Formula	Case	Functional	Remark	Molecular E_ads, negative for exothermic adsorption [eV]
amorphous Al2O3 film surface with an areal OH density of 7.2/nm²	bis(acetylacetonato)dioxomolybdenum adsorbed on a full inhibitor layer of (dimethylamino)trimethylsilane (bound by SiMe3(NMe2) + H* → SiC3H9* + C2H7N; 2.7 per nm²), A = 1.11 nm² per cell	HSE06-D3(BJ)//r²SCAN+rVV10	not checked against measurements; one patch of a glass that a learned potential made; the slab has a lower form	-1.00
W (110), bare	tris(tert-butoxy)(hydroxy)silane adsorbed on a full inhibitor layer of (dimethylamino)trimethylsilane (bound by SiMe3(NMe2) → SiC5H14N* + ½ H2; 2.0 per nm²), A = 1.48 nm² per cell	r²SCAN+rVV10	not checked against measurements	-0.85
amorphous Si3N4 with surface densities of 4.3 NH2 and 4.3 NH per nm²	Si(NCO)4 adsorbed, A = 1.16 nm² per cell	rev-vdW-DF2//r²SCAN+rVV10	not checked against measurements; one patch of a glass that a learned potential made; the slab has a lower form	-0.81
bare TiN(100)	(1,3-cyclohexadiene)(p-cymene)ruthenium adsorbed on a full inhibitor layer of acetylacetone (enol) (bound by Hacac → C5H7O2* + ½ H2; 3.4 per nm²), less one molecule per cell,, 1.78 nm² cell	r²SCAN+rVV10	not checked against measurements; its electronic state is in doubt	-0.64
amorphous SiO2 film surface with an areal OH density of 4.1/nm²	HfCl4 adsorbed on a full inhibitor layer of phenol (bound by phenol + OH* → C6H5O* + H2O; 4.1 per nm²), less one molecule per cell,, A = 1.45 nm² per cell	ωB97M-V//r²SCAN+rVV10	not checked against measurements; one patch of a glass that a learned potential made; the slab has a lower form	-0.70
bare Cu(111)	tricarbonyl(trimethylenemethane)ruthenium adsorbed on a full inhibitor layer of butyltrihydroxysilane (bound by Si(nBu)(OH)3 → SiC4H11O3* + ½ H2; 5.4 per nm²), less one molecule per cell,, 1.48 nm² cell	optB88-vdW//r²SCAN+rVV10	not checked against measurements; the reference layer relaxed to a lower form	-0.53
amorphous HfO2 film surface with an areal OH density of 6.7/nm²	bis(tert-butylimido)bis(dimethylamido)molybdenum adsorbed, A = 2.39 nm² per cell	r²SCAN+rVV10	not checked against measurements; one patch of a glass that a learned potential made	-1.70
Co (0001), bare	H2O adsorbed on a full inhibitor layer of acetylacetone (enol) (bound by Hacac → C5H7O2* + ½ H2; 2.7 per nm²), A = 1.47 nm² per cell	RPBE//r²SCAN+rVV10	r2SCAN+rVV10 missed its lab check on layers' densities and losses	0.07
Ru (0001), bare	tricarbonyl(trimethylenemethane)ruthenium adsorbed on a full inhibitor layer of phenylphosphonic acid (bound by PhPO3H2 → PC6H6O3* + ½ H2; 1.9 per nm²), A = 1.57 nm² per cell	optB88-vdW//r²SCAN+rVV10	not checked against measurements	-0.75
bare Mo(110)	H2O adsorbed on a full inhibitor layer of pyridine (bound by pyridine → C5H4N* + ½ H2; 4.6 per nm²), 1.54 nm² cell	r²SCAN+rVV10	this method missed its lab check on layers' densities and losses	-0.35
Si(100)(2×1) saturated with one OH/H pair per dimer (all OH on one side of the row)	MoCl5 adsorbed on a full inhibitor layer of (dimethylamino)trimethylsilane (bound by SiMe3(NMe2) + H* → SiC3H9* + C2H7N; 3.4 per nm²), A = 1.18 nm² per cell	HSE06-D3(BJ)//r²SCAN+rVV10	not checked against measurements; its electronic state is in doubt	-0.62
OH-terminated a-MoO3 (4.1 OH/nm²) as a model for molybdenum native oxide	H2O adsorbed on a full inhibitor layer of acetic acid (bound by AcOH + OH* → C2H3O2* + H2O; 4.1 per nm²), A = 1.46 nm² per cell	HSE06-D3(BJ)//r²SCAN+rVV10	r2SCAN+rVV10 missed its lab check on layers' densities and losses; one patch of a glass that a learned potential made	-0.39
amorphous InGaZnO4 film surface with an areal OH density of 6.9/nm²	bis(ethylcyclopentadienyl)ruthenium adsorbed on a full inhibitor layer of aniline (bound by aniline + OH* → C6H6N* + H2O; 4.3 per nm²), A = 1.16 nm² per cell	rev-vdW-DF2//r²SCAN+rVV10	not checked against measurements; one patch of a glass that a learned potential made; the slab has a lower form	-0.67
Rh (111), bare	bis(ethylcyclopentadienyl)ruthenium adsorbed on a full inhibitor layer of butanethiol (bound by BuSH → C4H9S* + ½ H2; 7.0 per nm²), A = 0.99 nm² per cell	optB88-vdW//r²SCAN+rVV10	not checked against measurements; its electronic state is in doubt; r2SCAN+rVV10's magnetism here may be an artefact	-0.83